[RPA+ on HSE06's orbitals] silicon carbide, K diffusing interstitially, 4H, q=+1 (remark: r2SCAN's barrier changed by -0.42 eV from the smaller supercell to the larger, so it may not be converged in the cell's size; At the highest saddle the closed shell isn't the lowest electronic state; r2SCAN's value in the smaller cell, where this and the later corrections are taken, differs from the larger cell's by 0.43 eV; this method missed its lab check): hopping barrier within the (0 0 1) plane = 1.98 eV
[RPA+ on HSE06's orbitals] hafnium oxide, Ta diffusing interstitially, monoclinic, q=+5 (remark: r2SCAN's value in the smaller cell, where this and the later corrections are taken, differs from the larger cell's by 0.25 eV; this method missed its lab check): activation energy for migration along [1 0 1] = 2.55 eV
[DFT (r2SCAN)] silicon, Fe diffusing interstitially, diamond-cubic, q=+1, unpaired electrons: 3 (remark: The lowest form's or the saddle's largest moves, in the smaller cell and then in HSE06, add up to over 0.8 Å, so HSE06's value is less sure): migration energy for three-dimensional diffusion = 0.60 eV
[DFT (r2SCAN)] cubic yttrium oxide in Ia-3, cubic, vacancy-assisted diffusion of substitutional In on Y sites, bixbyite, q=-3: migration barrier in all three dimensions = 2.38 eV, highest TS energy among impurity hops = 2.21 eV
[DFT (r2SCAN)] alumina, Sn diffusing interstitially, corundum, q=+4 (remark: 1 of the search's elastic bands or relaxations gave no result, which could hide a lower path; In r2SCAN a form with the displaced host atom further from the guest, or the host further rearranged, lies up to 0.4 eV below the lowest compact form; this method missed its lab check): migration energy for three-dimensional diffusion = 3.87 eV
[DFT (r2SCAN)] boron nitride, Al diffusing interstitially, hexagonal, q=+3 (remark: this method missed its lab check): hopping barrier within the (0 0 1) plane = 0.66 eV
[hybrid DFT (HSE06)] ZnO in P63mc, B migration by the interstitial mechanism, wurtzite, charge +3: barrier to migration along the (0 0 1) plane = 1.22 eV
[DFT (r2SCAN)] cubic gallium arsenide in F-43m, cubic, Si diffusing interstitially, zinc-blende, q=+2: migration barrier in all three dimensions = 1.01 eV
[DFT (r2SCAN)] titanium dioxide, H diffusing interstitially, rutile, q=+1 (remark: The test that the top is a first-order saddle didn't settle; this method missed its lab check): activation energy for migration along [0 0 1] = 0.69 eV
[RPA+ on HSE06's orbitals] germanium dioxide, O vacancy hopping, rutile, q=+2 (remark: not checked against measurements): migration barrier for the third-shortest hop (2.87 Å) = 2.90 eV